DFT results

Rh2O3(II)-type In2O3, +0.75% strain applied along the [010] axis | GW (G₀W₀@PBE) | calculated smallest direct gap: 1.827 eV; vs observed: unstrained In2O3 (cubic, Ia-3): band gap = 2.8 eV
Cd4S5Zn (I-4m2) | DFT-r2SCAN | min. optical phonon freq. at Γ (imag. as negative): 42.16 cm⁻¹
Al3BN4 (R3m) | DFT-r2SCAN | V/N: 9.3 Å^3/atom
Al3P2Sb (I-4m2), -1% strain applied along the [001] axis | SCAN0 | calculated smallest direct gap: 2.702 eV